DFT results

- fluorinated monoclinic HfO2(-111) at a coverage of 18.3 F nm⁻², one impact of a neutral 75 eV Ar atom, perpendicular incidence, path 1.14 Å from F lying 1.0 Å above the top and 1.30 Å from Hf lying 0.5 Å below the top, slab temperature 0 K: r²SCAN molecular dynamics (remark: not checked against measurements; one trajectory, not a mean) kinetic energy of the HfF4 ejected from the front 2.62 eV, exit angle of the HfF4 ejected from the front (from the normal) 37 degrees, rotational and vibrational kinetic energy of the HfF4 ejected from the front (as it comes clear) 1.16 eV